Computed values

gas-phase reaction InMe2(tBu) → InMe2 + tBu / ωB97M-V//PBE0-D3(BJ) (remark: not checked against measurements) / enthalpy of bond dissociation at 298 K 216.1 kJ/mol / reaction Gibbs energy, ΔrG, at T = 298 K and p = 1 bar 164 kJ/mol / reaction Gibbs energy, ΔrG, at T = 500 K and p = 1 bar 127 kJ/mol / reaction Gibbs energy, ΔrG, at T = 700 K and p = 1 bar 91 kJ/mol
gas-phase reaction BMe2(CH2tBu) → BMe2 + CH2tBu / ωB97M-V//PBE0-D3(BJ) (remark: not checked against measurements) / enthalpy of bond dissociation at 298 K 422.7 kJ/mol / reaction Gibbs energy, ΔrG, at T = 298 K and p = 1 bar 362 kJ/mol / reaction Gibbs energy, ΔrG, at T = 500 K and p = 1 bar 320 kJ/mol / reaction Gibbs energy, ΔrG, at T = 700 K and p = 1 bar 278 kJ/mol
gas-phase reaction AuMe(thf) → AuMe + THF, thf: tetrahydrofuran / ωB97M(2)//PBE0-D3(BJ) (remark: this method missed its lab check) / enthalpy of bond dissociation at 298 K 94.1 kJ/mol
gas-phase reaction ZnMe(SMe) → ZnMe + SMe / CCSD(T)//PBE0-D3(BJ) (remark: not checked against measurements) / enthalpy of bond dissociation at 298 K 337.0 kJ/mol
gas-phase reaction MgCp2(AsH3) → MgCp2 + AsH3 / r²SCAN-D4//PBE0-D3(BJ) (remark: not checked against measurements; a ligand is only loosely held) / enthalpy of bond dissociation at 298 K 6.1 kJ/mol
gas-phase reaction AsMe2(iPr) → AsMe2 + iPr / CCSD(T)//PBE0-D3(BJ) / enthalpy of bond dissociation at 298 K 257.5 kJ/mol
the gas-phase reaction Ti(C5Me5)Cl3 → Ti(C5Me5)Cl2 + Cl / CCSD(T)//PBE0-D3(BJ) / enthalpy of bond dissociation at 298 K 375.1 kJ/mol
gas-phase reaction AlMeCl2(C2H4) → AlMeCl2 + C2H4 / r²SCAN-D4//PBE0-D3(BJ) (remark: this method missed its lab check) / enthalpy of bond dissociation at 298 K 45.6 kJ/mol
gas-phase reaction Mo(CO)5(py) → Mo(CO)5 + pyridine, py: pyridine / ωB97M(2)//PBE0-D3(BJ) (remark: this method missed its lab check) / enthalpy of bond dissociation at 298 K 146.7 kJ/mol
the gas-phase reaction AgCp → Ag + Cp / PBE0-D3(BJ) (remark: not checked against measurements) / enthalpy of bond dissociation at 298 K 143.7 kJ/mol / reaction entropy ΔSr (298 K, 1 bar) 125 J/(mol K)
gas-phase reaction NiF → Ni + F / r²SCAN-D4//PBE0-D3(BJ) (remark: a ground state's spin is unsure; the program warned about an electronic state) / enthalpy of bond dissociation at 298 K 425.9 kJ/mol
the gas-phase reaction Si(NMe2)3(Me-amd) → Si(NMe2)2(Me-amd) + NMe2, Me-amd: N,N'-dimethylacetamidinato / CCSD(T)//PBE0-D3(BJ) (remark: not checked against measurements) / enthalpy of bond dissociation at 298 K 364.3 kJ/mol